Computed values

We ran r²SCAN on fluorite-type PtGa2 [Fm-3m] and found that its lowest optical-branch frequency at the BZ center (negative for an imaginary mode) is 164.9 cm-1, its total EPC strength λ is 0.702 and its electron MFP at 300 K is 7.893 nm. When AlB2-type ZrB2 [P6/mmm] is calculated with BEEF-vdW, the electronic density of states near the Fermi level (within about 0.4 eV) is 0.112 states/eV per atom.